Simulation summary

According to PET-OMAD-S (machine-learned potential), Pb₂CN₂BrCl (#8) has an energy of formation of -0.47 eV per atom. According to PBEsol, the (1 0 0) Sr₂Au₂Al surface (#43) (8.1 Å thick film) has a surface energy of 0.76 J/m².